DFT results

Crystal & System & Theory & Remark & q_C (IAO, ground state) [e] \\
\hline
SiO2/4H-SiC (polar faces) & C atom (bonded to 3 Si at 1.88 to 1.90 Å and 1 P at 1.89 Å; bonded to the added P; 1.4 Å into the 4H-SiC from the interface at the Si face (0001) of 4H-SiC) at a Si dangling bond (backed by three C) with P in place of the Si (charge 0; 0.6 Å into the 4H-SiC from the interface at the Si face (0001) of 4H-SiC) in a stack & HSE06 & one small model of the interface & -0.99 \\